DFT results

Cs2NaNbOF5 [No. 107], +0.5% uniaxial deformation along [110]
functional: r2SCAN
cell length a: 6.323 Å
c-axis length: 8.719 Å
theoretical density: 4.695 g/cc
average distance from each atom to its closest neighbor: 2.260 Å
minimum first-shell distance around O: 1.776 Å
d_max from O to its first coordination shell: 1.776 Å